Computed values

Q: What does PBEsol give for trigonal Zn₅MgSe₄Te₂ (space group P31m)?
A: The Θ_D (elastic) is 243.2 K.

Task: estimate the PBEsol result for orthorhombic Al₂Mo (space group Cmcm).
Answer: Θ_D (elastic) 577.9 K